Calculations on Hf3ZrO8 [#1] with vdW-DF yield a hole effective mass mh* harmonically averaged over directions of 2.485 m₀.
Calculations on In2AlP2Sb [#8] with HSE06 yield a theoretical bandgap of 1.09 eV.
With PBEsol, we obtain for Na2SrSnS4 [I-42m] a hole effective mass mh* harmonically averaged over directions of 0.895 m₀.
With optB88-vdW, we obtain for Ti2Pt2S3Se5 [#6] an atomic volume of 21.6 Å³/atom.
With r2SCAN, we obtain for Pb4S3Se [#160] a hole effective mass mh* harmonically averaged over directions of 0.767 m₀.
With rVV10, we obtain for CO2 [Pnma] (at 1 GPa) a theoretical bandgap of 6.37 eV.
Calculations on Na4KI5 [#71] with SCAN (remark: doubtful: it includes the strain energy of another functional's geometry) yield a ΔHf of -1.62 eV atom⁻¹.
With HSE06, we obtain for Rb2PdCuCl6 [Fm-3m] a ΔHf of -1.18 eV atom⁻¹.